First-principles data

[r²SCAN] cubic Ca6Mg2O (Fm-3m, no. 225): imaginary part of the interband dielectric function at 3 eV = 2.6, imaginary part of the interband dielectric function at 5 eV = 2.2